DFT results

compound, case, method, remark, "lower estimate of log10 of the relative uptake rate, Cu(100) vs. SiO₂, at T = 250 °C", "lower estimate of log10 of the relative uptake rate, Cu(100) vs. SiO₂, at T = 350 °C", "upper bound on log10 of the uptake-rate ratio, Cu(100) to SiO₂, at 250 °C", "upper bound on log10 of the uptake-rate ratio, Cu(100) to SiO₂, at 350 °C"
bare Cu(100) versus amorphous SiO2 with 4.1 OH per nm², "initial uptake of HfCl4 with no inhibitor, precursor at 10 Pa", transition-state theory on r²SCAN+rVV10 (no better than guessing on published processes), "this method missed its lab check on sticking probabilities; first steps on ideal surfaces, not a film's selectivity; one patch of a glass that a learned potential made; the limits are for a further step that takes 1 s or no time; the slab has a lower form; this approach missed its lab check on selectivity; uptake on Cu(100) may be too high", -3.1, -5.1, 0.0, 0.0